| Crystal | Symmetry | System | experiment | Functional | Remark | Result |
|---|---|---|---|---|---|---|
| rock-salt BaTe | - | - | - | r²SCAN | - | G 18 GPa; tensile modulus 45 GPa |
| K10SnP4O16 | #1 | - | - | r2SCAN+rVV10 | - | energy above the convex hull of competing phases 15 meV/atom |
| ordered Mg0.5Cd0.5SnP2 | #82 | - | - | r²SCAN | - | density 4.09 g/cm^3; energy above the convex hull of competing phases -1 meV/atom; cohesive energy Ec 3.15 eV per atom |
| ThLa2Si6CN10 | #35 | - | - | r²SCAN | - | compression modulus 158 GPa |
| Ge2ON2 | #36 | temperature: 300 | - | HSE | - | κL,c (300 K, BTE, HSE06) 50.65 W/(m·K); HSE06 isotope effect P = κ_pure/κ_nat − 1 on the lattice thermal conductivity at room temperature 5.0 % |
| Au6ThRa2 | #191 | - | - | r²SCAN | - | formation energy from the elements -0.7 eV per atom |
| NbSbO5 | #2 | temperature: 300, grain: 50 | - | HSE | - | κL,c (300 K, BTE, HSE06) 12.64 W/(m·K) |
| Si | Ia-3 | (532) surface | Si (Fd-3m): surface energy = 1.24 J/m² | r²SCAN | perhaps lowered by a distortion | surface energy σ 1.2 J/m² |